Computed values

CsRbSn2O3 (R-3m), at 4.5 GPa by DD-r2SCANH => calculated smallest direct gap 1.938 eV
CaMg2P2O8 (R-3) by B3LYP => calculated smallest direct gap 7.800 eV
CsAuS (Cmcm) by hybrid DFT (HSE06) => calculated smallest direct gap 2.898 eV
BeMg₃OP₂ (No. 123) by evGW0@r2SCAN => calculated smallest direct gap 1.298 eV